wurtzite AlN with 8.33% Lu on the cation sublattice, (0001) film at -2% biaxial strain, one quasi-random Al44Lu4N48 cell, lowest unconstrained path found for polarization reversal in 48 formula units
functional: r²SCAN+rVV10
volume per cation site (at the transition state): 21.55 Å³
c/a ratio (at the transition state): 1.681
computed band gap (at the transition state): 4.13 eV

BHF₂* dissociation to BHF* + F* at the (111) surface of molybdenum
functional: rev-vdW-DF2
B-F distance in the transition state (breaking bond): 1.90 Å
magnitude of the transition state's imaginary frequency (rigid slab): 321 cm-1
net Bader charge on the adsorbate in the transition state: -1.14 e
zero-point correction to the forward barrier: -0.03 eV

gas-phase ligand-exchange reaction SiHCl₃ + BH₃ → SiH₂Cl₂ + BH₂Cl
functional: ωB97M-V//ωB97X-D3(BJ)
Eckart tunneling factor at the highest transition state (100 °C): 1
Eckart tunneling factor at the highest transition state (200 °C): 1
Eckart tunneling factor at the highest transition state (300 °C): 1
Eckart tunneling factor at the highest transition state (400 °C): 1

pristine W(110), reaction [C5H14NSi]* + Hf(OtBu)4 → OtBu* + [C5H14NSi]Hf(OtBu)3* (Hf(OtBu)4 = tetrakis(tert-butoxo)hafnium) at a full inhibitor layer of (dimethylamino)trimethylsilane (bound by SiMe3(NMe2) → SiC5H14N* + ½ H2; 2.0 per nm²), 1.48 nm² cell
functional: optB88-vdW//r²SCAN+rVV10
remark: not checked against measurements; from a constrained structure, not a true saddle
transition-state energy (relative to the separated reactants): 2.00 eV
activation barrier (from the adsorbed state): 3.08 eV

amorphous InGaZnO4 (cooled at 270 K/ps), In atom (with a share of the trapped electrons; neighbours O at 2.09, 2.10 and 2.15 Å; nearest metal In at 2.68 Å; 1.49 Å from the defect) at an O vacancy (charge 0; the missing O was bonded to 3 In and 1 Ga; nearest metals In at 1.5 Å, In at 2.1 Å, In at 2.4 Å, Ga at 2.8 Å and In at 3.7 Å)
functional: r2SCAN
remark: not checked against measurements; a learned potential made the glass; with the core hole its sign may differ
initial-state In 1s binding-energy shift (relative to its element's mean in the defect-free film): 0.68 eV
initial-state In 1s binding-energy shift (relative to the same atom without the defect): 0.20 eV

SiCl₂F₂* on mixed Ru/Si-terminated RuSi(110) (CsCl structure)
functional: RPBE//rev-vdW-DF2
remark: the same calculation in rev-vdW-DF2 missed its lab check
adsorption energy (negative if bound): 0.26 eV
formation energy (against HF(g), SiH4(g), HCl(g) and H2(g)): -3.43 eV

second transition state in the aqueous cleavage of the Sn-O bond of Sn(OH)3-OZn(OH)(H2O)2 (a cluster model of an oxide of In, Ga, Zn or Sn, such as IGZO or ITO) by F⁻, 3 further explicit waters, etchant at 1 mol/L, a path on which the metal first binds the new group; at this point: Sn-O breaks
functional: B3LYP-D4/C-PCM
Sn-O distance (bond to the leaving group): 3.110 Å
magnitude of the imaginary frequency: 100 cm-1

β-Si₃N₄ (P6₃/m), silicon–nitrogen divacancy (VSi–VN), on the N site with 3 Si neighbours at a mean 1.73 Å, net spin 3 μB at charge +2 and 2 μB at charge +1
functional: HSE06
remark: the same atoms are lower as another defect; the spin is unsure; such values missed their lab check
relaxation energy (charge +2, from the geometry of charge +1): 0.75 eV
Huang Rhys factor (charge +2, from the geometry of charge +1): 11
effective phonon energy (charge +2, along the +2/+1 configuration coordinate): 56 meV
relaxation energy (charge +1, from the geometry of charge +2): 0.71 eV
Huang Rhys factor (charge +1, from the geometry of charge +2): 10
effective phonon energy (charge +1, along the +2/+1 configuration coordinate): 57 meV

t-Hf₀.₅Zr₀.₅O₂:Ga (P42/nmc) with 6.25% Ga on the cation sublattice and 1.56% charge-compensating V_O on the O sublattice, clamped to the polar phase's (111) plane at -2% biaxial strain, in its own lowest orientation, one quasi-random Hf15Zr15Ga2O63 cell
functional: LDA
remark: not checked against measurements; the tetragonal cell is distorted, and is tetragonal only on average; the cell is held, and may deform if free
mean optical permittivity: 5.26

a-HfO₂ with a surface OH coverage of 6.7 per nm², reaction O-H* + HfCp(NMe2)3 → O-Hf(C5H5)(NMe2)2* + HNMe2 (HfCp(NMe2)3 = (cyclopentadienyl)tris(dimethylamido)hafnium) at a full inhibitor layer of ethanethiol (bound by EtSH + OH* → C2H5S* + H2O; 3.3 per nm²), less one molecule per cell,, 1.19 nm² cell, gas at 10 Pa
functional: transition-state theory on r²SCAN+rVV10
remark: not checked against measurements; a lower path may exist; a spectator ligand has slipped on or left its metal; one patch of a glass that a learned potential made; with estimated vibrations
log10 of the net rate per site in s⁻¹, ignoring competing reactions (150 °C): -9.5
log10 of the net rate per site in s⁻¹, ignoring competing reactions (250 °C): -9.0
log10 of the net rate per site in s⁻¹, ignoring competing reactions (350 °C): -8.7

gas-phase dissociative ionization e⁻ + SiCl3(acac) → SiCl3 + acac⁺ (rearranged) + 2 e⁻, acac: acetylacetonato
functional: r²SCAN-D4//ωB97X-D3(BJ)
remark: not checked against measurements
thermochemical threshold energy at 0 K: 12.35 eV

fully strained In₀.₅Ga₀.₅As on InP(001), interface 1
functional: r2SCAN
remark: the alloy is an ordered stand-in; the same calculation in HSE06 missed its lab check
valence band offset (VBM of In0.5Ga0.5As less that of InP): 0.42 eV

alpha-phase Al₂O₃ with a clean exposed (0001) plane, ordered monolayer of the alcohol C8H18O (R-OH → RO* + H*, R = octyl, H* on a surface anion), 5.11 molecules per nm², 1 per cell
functional: BEEF-vdW on rev-vdW-DF2 geometries
remark: not checked against measurements
reaction energy per molecule (from the uncoated surface and the gas, negative if favourable): -2.11 eV

dissociation step *CCCCC → *CCC + *C2 on the (101̄5) facet of Ru
functional: r²SCAN+rVV10//rev-vdW-DF2
remark: the same calculation in rev-vdW-DF2 missed its lab check
activation barrier from the adsorbed reactant: 0.74 eV

gas-phase dissociative ionization e⁻ + TaCpCl4 → TaCl4 + Cp⁺ + 2 e⁻
functional: r²SCAN-D4//ωB97X-D3(BJ)
remark: not checked against measurements
thermochemical threshold energy at 0 K: 10.93 eV

a-In–Ga–Zn–O with cation ratio In:Ga:Zn = 5:1:6, O atom (of a hydroxyl; neighbours Zn at 2.09 Å (which has 4 O), In at 2.32 Å (6 O), In at 2.39 Å (5 O); H at 0.968 Å; 0.97 Å from the defect) at interstitial H (charge +1; as a hydroxyl; nearest metals Zn at 2.6 Å, In at 2.7 Å, In at 2.7 Å, In at 2.9 Å and Zn at 2.9 Å), 1 eV broadening, energy scale calibrated to ZnO's measured peak
functional: r²SCAN with a full core hole
remark: not checked against measurements; a learned potential made the glass
peak cross-section of the O K-edge absorption (1st of 3 peaks): 1.34 Mb
peak cross-section of the O K-edge absorption (2nd of 3 peaks): 0.79 Mb
peak cross-section of the O K-edge absorption (3rd of 3 peaks): 0.74 Mb

reaction WOS₂(g) + e⁻ → WS₂⁺(g) + O⁻(g) + e⁻
functional: B2GP-PLYP-D3(BJ)//ωB97X-D3(BJ)
remark: not checked against measurements; spin-contaminated
thermochemical threshold energy at 0 K: 13.42 eV

LiRhIn₂ (Fm3̄m)
functional: RPBE
remark: not checked against measurements
electron-phonon coupling constant λ: 0.394
transport electron-phonon coupling constant λ_tr: 0.407
logarithmic average phonon energy ω_log: 10.4 meV

isolated Cu atom on free-standing monolayer h-BN with a 55-77 Stone-Wales defect, at the transition state for passing through
functional: r²SCAN+rVV10
remark: the atom heals the defect
height above the sheet's mid-plane: -2.29 Å
Bader charge of Cu: 0.25 e
Hirshfeld moment of Cu: 0.50 μB
net spin moment: 1 μB
shortest Cu-N distance: 1.86 Å
deformation energy of the sheet: 1.42 eV

Nb₂O₅ (amorphous), reaction Nb-O + H2O → Nb-OH + H-O of one molecule with one Nb-O bond, at one 1.91 Å bond picked as typical, with the attacked Nb bonded to 5 O, and the leaving O to 2 Nb at an angle of 151° to the bond
functional: r²SCAN on r²SCAN+rVV10 geometries
remark: not checked against measurements; a learned potential made the glass; other bonds change too; the search is unsure in glasses with a metal
energy of the molecule beside the bond before it reacts (relative to the free gas and the empty glass): -0.82 eV

clean CoSi₂(111) with the surface stacking sequence Si/Co/Si, C atom (in C2H5; bonded to 3 H and C) of reacted GaEt3 (split into C4H10Ga (on Co and Si) and C2H5 (on Si)), coverage 0.91 per nm²
functional: PBEsol ΔSCF on r²SCAN+rVV10 geometries
remark: its lab check passed, but had no case like this; other products may be lower
core-level C 1s binding energy (from the Fermi level, calibrated to one measured line): 283.95 eV

lone vanadium atom on a free-standing one-layer 1H-TaS₂ membrane with one missing S atom in the top face
functional: rev-vdW-DF2
remark: not checked against measurements
barrier to pass through the sheet from where it lands (from above): 1.95 eV
barrier to pass through the sheet from where it lands (from below): 2.14 eV

e + PdOF → F + PdO+ + 2e (dissociative ionization, gas phase)
functional: B2GP-PLYP-D3(BJ)//ωB97X-D3(BJ)
remark: not checked against measurements
thermochemical threshold energy at 0 K: 12.87 eV

hafnon (HfSiO₄), fluorine substituting for oxygen (FO), charge +1, atom: Si with 3 O at 1.59 Å and 1 F at 1.68 Å, 1.7 Å from the defect
functional: HSE06 ΔSCF on r²SCAN geometries
remark: such values missed their lab check; the frozen core may make Si's shifts 10 to 20% too large
core-level Si 2p binding-energy shift (relative to the perfect crystal): 1.33 eV

e + HfCl₃Br → Cl + HfCl₂Br+ + 2e (dissociative ionization, gas phase)
functional: r²SCAN-D4//ωB97X-D3(BJ)
remark: not checked against measurements
thermochemical threshold energy at 0 K: 12.95 eV

clean Si(001)-(2×1) surface, reaction NH3(g) → NH2* + H* (dissociative adsorption) at neighbouring atoms of two dimers in one row (bare Si and bare Si), 2.36 nm² cell
functional: HSE06-D3(BJ)//r²SCAN+rVV10
remark: not checked against measurements; the path was followed in a higher electronic state
reaction energy (from the separated reactants to the product): -2.03 eV

Mn substituting for Sc at the Σ3 (112)[1-10] symmetric tilt grain boundary in L12 Al3Sc, substituting on the most open Sc site, one solute atom per 1.64 nm²
functional: r2SCAN
remark: not checked against measurements
segregation energy from a substitutional site in bulk Al3Sc (negative if bound): -0.63 eV

tetragonal PbTiO3 (P4mm), Zn on Ti's site
functional: DD-RSH-CAM
distance from the Zn atom to its nearest neighbour, O (charge 0): 1.98 Å
displacement of the Zn atom from the lattice site (charge 0): 0.14 Å
distance from the Zn atom to its nearest neighbour, O (charge -1): 1.99 Å
displacement of the Zn atom from the lattice site (charge -1): 0.02 Å
distance from the Zn atom to its nearest neighbour, O (charge -2): 1.94 Å
displacement of the Zn atom from the lattice site (charge -2): 0.18 Å

wurtzite ZnO with Sr on 4.17% of the cation sites, stress-free, one quasi-random Zn46Sr2O48 cell
functional: LDA
remark: the same calculation in r2SCAN+rVV10 missed its lab check
optical permittivity perpendicular to c: 4.92
optical permittivity along c: 4.98

aniline adsorbed on θ-TaN(0001), with a full layer of NH in the places of the next N, coverage 1.12 per nm², intact
functional: r²SCAN+rVV10
remark: not checked against measurements; an idealized termination
adsorption energy (negative if bound): -0.62 eV

Ag (Fm3̄m), freestanding (110) thin film (t = 3.05 nm), 21 atomic layers
functional: RPBE on rescaled r²SCAN geometries
remark: this method missed its lab check on elements' work functions
work function: 3.95 eV

gas-phase reaction MoO3 → MoO2 + O
functional: CCSD(T)//PBE0-D3(BJ)
remark: not checked against measurements; a large T1 diagnostic
bond dissociation enthalpy at 298 K: 571.8 kJ/mol